Compound & Symmetry & Case & Functional & Calculated band gap [eV] \\
\hline
orthorhombic Hf₄TiSnSiGeO₁₆ & Pmmm & - & AM05 & 1.74 \\
monoclinic NbW₂Si₆ & C2/m & (100) face, thickness t = 4.0 Å & DFT (PBE) & 0.00 \\
trigonal Ge₂SbAlSe₅ & P3m1 & isolated sheet, number of layers: 2 & rev-vdW-DF2 & 0.00 \\
orthorhombic Ag₅PS₄I₂ & Amm2 & - & HSE06@PBE & 2.15 \\
TiRuTe & F-43m & - & HSE06 hybrid DFT & 1.69 \\
monoclinic Cd₂Sn₃O₈ & C2/m & (110) face, thickness t = 10.9 Å & SCAN & 1.44 \\
rhombohedral KYF₄ & R-3m & (11-20) face, thickness t = 5.9 Å & HSE06@PBE & 8.37 \\
AlGa2As3 & Cm & - & PBE0 & 2.51 \\